Compound & Symmetry & System & Theory & Remark & Electron affinity [eV] & experimental value \\
\hline
rhombohedral CdGeCl6 & R3 & atomically thin sheet, 2-layer stack & PBE+D3 & doubtful & 5.23 & - \\
ZrO2 & - & (010) film, about 10 Å thick & DFT-LDA & - & 4.39 & - \\
tetragonal ordered Cd0.2Zn0.8Se & I-4m2 & (100) surface, slab thickness = 8.1 Å & DFT (PBEsol) & - & 3.98 & - \\
TlSe-type InTlTe2 & - & (101) surface, slab thickness = 8.1 Å & optB88-vdW & doubtful: the cells may differ in a second way, such as a distortion that only some of them made, so their differences needn't come from the stated change & 3.50 & - \\
corundum-type indium(III) oxide & - & (0001) surface, slab thickness = 4.8 Å & HSE06@PBE & - & 4.12 & In2O3 (Ia-3): electron affinity = 4.5 eV \\
matlockite PbFCl & - & (100) surface, slab thickness = 4.1 Å & RPBE & - & 3.37 & - \\
SnGe3 & R3m & (11-20) surface, 4.2 Å film, hydrogen-capped & PBE+D3(BJ) & - & 3.05 & - \\
tetragonal WO3 & P4/ncc & (100) surface, 13.2 Å film & DFT-LDA & - & 7.70 & WO3 (P21/c): electron affinity = 6.4 eV \\
monoclinic Ga3AlN2P2 & Cm & (010) surface, slab thickness = 8.8 Å & r2SCAN meta-GGA & - & 3.83 & - \\
rhombohedral BiSbSe3 & R3m & atomically thin sheet, 1L nanosheet & r2SCAN meta-GGA & doubtful & 4.82 & - \\
CdI2-type tin diselenide & - & atomically thin sheet, 4-layer stack & DFT-LDA & - & 5.56 & SnSe2 (P-3m1): electron affinity = 5.18 eV (n-type) \\
rock-salt silver chloride & - & (001) surface, slab thickness = 16.8 Å & r2SCAN meta-GGA & - & 4.24 & AgCl (Fm-3m): electron affinity = 3 eV \\
layered perovskite KLaTiO4 & - & (100) surface, slab thickness = 3.8 Å & r2SCAN+rVV10 & - & 1.51 & - \\
hexagonal lithium bismuthide & P6_3/mmc & (0001) surface, slab thickness = 4.3 Å & r2SCAN+D3(BJ) & - & 1.84 & - \\
trigonal InGaSbAs & P3m1 & (11-20) surface, slab thickness = 8.7 Å & SCAN & - & 3.96 & - \\
monoclinic HfSnS4 & C2/m & atomically thin sheet, 1L nanosheet & PBE+D3(BJ) & - & 6.20 & - \\